| formula | symmetry | case | expt. | theory | remark | E_form [eV/atom] |
|---|---|---|---|---|---|---|
| Al2BN3 | - | sheet | - | revPBE+D3(BJ) | - | -0.73 |
| monoclinic Ge2Si5C5 | Cm | - | - | DFT (PBEsol) | - | 0.55 |
| ε-In2S3 | - | - | In2S3 (I41/amd): formation enthalpy -355.8 kJ/mol (298 K) | WC | - | -0.64 |
| trigonal Zr3Hf3C5N | P31m | - | - | DFT (PBEsol) | - | -0.98 |
| monoclinic ordered Al1.5In0.5O3 | Pc | - | - | MACE-MPA-0+D3(BJ) (machine-learned potential) | - | -2.80 |
| monoclinic ordered Na0.5Li0.5AlSi2O6 | C2 | - | - | revPBE | doubtful: it includes the strain energy of another functional's geometry | -2.60 |
| monoclinic VHfS4 | P2/m | sheet, 1 ML | - | optB88-vdW | doubtful: it includes the strain energy of another functional's geometry | -1.27 |
| Mg14SiGeN12 | I222 | - | - | PET-OMAD-S (machine-learned potential) | - | -0.80 |
| monoclinic AlInO3 | Cm | - | - | DFT (PBEsol) | - | -2.25 |
| triclinic NbTaO5 | P-1 | - | - | DFT (r2SCAN) | doubtful: it includes the strain energy of another functional's geometry | -2.99 |
| monoclinic LuScO3 | C2/m | - | - | DFT (PBE) | - | -3.51 |
| tetragonal AlNiCoTi | P4mm | - | - | MACE-MPA-0 (machine-learned potential) | - | -0.54 |
| cubic Pb3HgNa4Li8 | Pm-3m | - | - | AM05 | doubtful: it includes the strain energy of another functional's geometry | -0.23 |
| Ni3AgZn4 | Cmmm | - | - | MACE-MPA-0 (machine-learned potential) | - | -0.18 |
| AgMg3 | P63/mmc | - | - | SevenNet-l3i5 (machine-learned potential) | - | -0.12 |
| ZrTiN2 | Pmmn | - | - | DFT (PBE) | doubtful: it includes the strain energy of another functional's geometry | -1.90 |
| orthorhombic Ti3HfS7O | Amm2 | - | - | WC | - | -1.63 |
| rhombohedral Y2ScLaO6 | R3 | - | - | SevenNet-0 (machine-learned potential) | - | -3.50 |
| GaAl | Pm | - | - | DFT (PBE) | doubtful: it includes the strain energy of another functional's geometry | 0.04 |
| V3ReS8 | - | sheet | - | rev-vdW-DF2 | - | -0.96 |
| SrAg5 | P6/mmm | - | - | DFT (PBEsol) | - | -0.19 |
| monoclinic Sc3Li2NaN3Cl3 | Cm | - | - | DFT (PBEsol) | - | -1.66 |
| CoCuTe4 | P21/c | - | - | MACE-MPA-0 (machine-learned potential) | - | -0.13 |
| monoclinic TeSe5 | C2 | - | - | PBEsol+D3(BJ) | - | -0.01 |